When Rb substituting for Cs in CsGdS2 (space group R-3m) (1 in 7) is calculated with HSE06 hybrid DFT, the theoretical widest gap near the Fermi level is 2.776 eV, the theoretical gap between filled and empty levels is 2.776 eV, the net spin moment of the cell is 49 μB and the largest spin moment on one atom is 7.015 μB.
When a neutral Au-on-Bi antisite in Pd3AuBi2Sb6 (space group R-3) (48-atom cell) is calculated with SCAN+rVV10, the density of states within about 0.4 eV of the Fermi level is 0.392 states/eV per atom.
When the (100) surface plane of ScHfTi2Sb2 (space group I4mm) (5.9 Å film) is calculated with HSE06 hybrid DFT (remark: doubtful: it includes the strain energy of another functional's geometry), the surface energy is 1.71 J/m2.
We ran DFT (PBEsol) on a neutral Au-on-Rh antisite in Y3Rh2AuIn3 (space group P31m) (27-atom cell, from the pure elements) and found that its formation energy is -0.36 eV.